First-principles data

According to PW91, a (001)-oriented surface of NaCl-type magnesium selenide (13.6 Å thick layer) has an ionization potential of 5.3 eV. At the DFT (PBEsol) level, a neutral vacant Si site (Va_Si) (site 1 of 2) in SiGe (#186) (32-atom host supercell) (remark: doubtful) shows a net spin moment of the cell of 0.330 μB and a largest spin moment on one atom of 0.022 μB.